Crystal & Space group & Case & Functional & Result \\
\hline
intermetallic Mg$_{2}$Ti$_{3}$Pt$_{23}$ & P4mm & - & DFT (r2SCAN) & shear modulus 93 GPa; Young modulus 248 GPa \\
AcRhSi3 & Cmcm & (101) surface & DFT (r2SCAN) & electron work function 3.71 eV \\